Calculations on the gas-phase dissociative ionization e⁻ + ScCp2(SiH3) → ScCp(SiH3)⁺ + Cp + 2 e⁻ with ωB97M-V//ωB97X-D3(BJ) (remark: not checked against measurements) yield a thermochemical threshold at 0 K of 10.48 eV.